First-principles data

According to rev-vdW-DF2, the point defect V_Se⁰ (6-fold site) in cubic YCa₆Se₈ (space group Fm-3m) (periodic cell with 30 atoms) has a density of states within about 0.4 eV of the Fermi energy of 0.052 states/eV per atom.

At the GGA-PBEsol level, As substituting for S (next to 3 Sn) in ZrSn3S4Se4 (space group C2/m) (1 in 8) shows a density of states within about 0.4 eV of the Fermi energy of 0.280 states/eV per atom.

According to HSE, monoclinic Sn₄AuAg₂ (space group C2/m) has a density of states within about 0.4 eV of the Fermi energy of 0.350 states/eV per atom.

According to r2SCAN+SOC, the point defect V_Cu⁰ (3-fold site) in orthorhombic Cu₄LaCa₂Si₄ (space group Immm) (periodic cell with 33 atoms) has a density of states within about 0.4 eV of the Fermi energy of 0.419 states/eV per atom.

According to GGA-PBEsol, orthorhombic AgRu₃Ti₄ (space group Fmmm) has a density of states within about 0.4 eV of the Fermi energy of 0.675 states/eV per atom.

At the r2SCAN+SOC level, trigonal GaNi₃LaB (space group P-31m) shows a density of states within about 0.4 eV of the Fermi energy of 0.605 states/eV per atom.

According to r²SCAN, Sr4Pd6Cu2SnSb7 (space group Imm2) (far pair) has a density of states within about 0.4 eV of the Fermi energy of 0.389 states/eV per atom.

At the LAK level, cubic Ag₆SbAsO₈ (space group P23) shows a density of states within about 0.4 eV of the Fermi energy of 0.302 states/eV per atom.

According to r²SCAN, the point defect Ca_Y in cubic YLaMg₄ (space group F-43m) (sublattice concentration 1/8) has a density of states within about 0.4 eV of the Fermi energy of 0.897 states/eV per atom.

According to r²SCAN, rhombohedral CoTiSi₄ (space group R-3m) has a density of states within about 0.4 eV of the Fermi energy of 0.307 states/eV per atom.

At the rSCAN level, Hf6TiN7 (space group R-3m) shows a density of states within about 0.4 eV of the Fermi energy of 0.313 states/eV per atom.

According to MS-B86bl, the point defect Au_Al⁰ (5-fold site) in tetragonal Al₃AuPd₄La₂ (space group P-4m2) (periodic cell with 40 atoms) has a density of states within about 0.4 eV of the Fermi energy of 0.584 states/eV per atom.